DFT results

Compound  Space group  Case  Method  Remark  Density of states within about 0.4 eV of the Fermi level [states/eV per atom]
B1 Co1 N1 Sc1  P4/nmm  neutral missing N atom (v_N), 32 atoms/cell  DFT-PBEsol  -  0.421
Ag2 Pd2 Sr7  Imm2  neutral missing Sr atom (v_Sr) (next to 3 Ag and 2 Pd), 33 atoms/cell  WC  doubtful: a label or description may not fit the structure that was computed  0.536